Q: What does r2SCAN+rVV10 give for C8H7NO4S (No. 2)?
A: The hole mass (at 6° from b) is 2.3 m_e, the hole mass (at 4° from the normal to the bc plane) is 7.9 m_e and the hole mass (at 6° from the normal to the ab plane) is 26 m_e.

Q: What does r²SCAN give for CePN3 (No. 63)?
A: The hole mass (along c) is 0.91 m_e, the hole mass (along b) is 2.1 m_e and the hole mass (along a) is 7.6 m_e.

Task: estimate the r2SCAN+rVV10 result for H5O9AgS2 (No. 14).
Answer: hole mass (along c) 8.0 m_e and hole mass (along b) 26 m_e

Task: estimate the r²SCAN result for orthorhombic yttrium pentaphosphate.
Answer: hole mass (along a) 8.9 m_e, hole mass (along c) 15 m_e and hole mass (along b) 24 m_e

Task: estimate the r2SCAN+rVV10 result for C10H10O3 (No. 2).
Answer: hole mass (at 3° from the normal to the bc plane) 0.98 m_e and hole mass (at 21° from the normal to the ac plane) 8.5 m_e

Q: What does r2SCAN+rVV10 give for C8H12Cl2N4Zn (No. 2)?
A: The hole mass (at 5° from [10−1]) is 4.3 m_e, the hole mass (at 11° from b) is 5.9 m_e and the hole mass (at 20° from [101]) is 30 m_e.

Task: estimate the r²SCAN result for Sr2MgHfS5 (Cmc21).
Answer: hole mass (along c) 0.48 m_e, hole mass (along a) 1.6 m_e and hole mass (along b) 2.0 m_e

Q: What does r2SCAN+rVV10 give for Li3BiO(OH)4·2H2O (No. 2)?
A: The hole mass (at 9° from the normal to the bc plane) is 2.7 m_e, the hole mass (at 9° from b) is 6.5 m_e and the hole mass (normal to the ab plane) is 36 m_e.

Task: estimate the r²SCAN result for RhAuSr2O6 (No. 12).
Answer: hole mass (along c) 1.7 m_e, hole mass (along b) 3.2 m_e and hole mass (normal to the bc plane) 21 m_e

Q: What does r²SCAN give for MnLi2SiSe4 (No. 31)?
A: The hole mass (along c) is 1.3 m_e, the hole mass (along b) is 3.2 m_e and the hole mass (along a) is 3.7 m_e.

Q: What does r2SCAN+rVV10 give for InHgTlCl2 (No. 11)?
A: The hole mass (at 7° from [10−1]) is 0.77 m_e, the hole mass (at 9° from [101]) is 1.7 m_e and the hole mass (along b) is 2.2 m_e.

Q: What does r²SCAN give for Nb2AmCsO7 (No. 26)?
A: The hole mass (along c) is 3.0 m_e and the hole mass (along b) is 12 m_e.